{"formula": "an N vacancy near the interface of SiO2 on Si3N4", "case": "6.2 Å into the amorphous Si3N4 from interface 2, at a site bonded to 3 Si", "xc": "HSE06 hybrid DFT", "remark": "one site in one model; a metastable level; this method missed its lab check; includes rebonding", "unrelaxed trap level (-2 → -1, initial-state geometry) above the valence band top of amorphous Si3N4 [eV]": 1.44, "reorganisation energy released in charge state -1 after vertical charge transition from -2 [eV]": 1.84, "offset ΔQ of the potential energy minima in the configuration coordinate diagram, -1/-2 [amu^½ Å]": 13.2}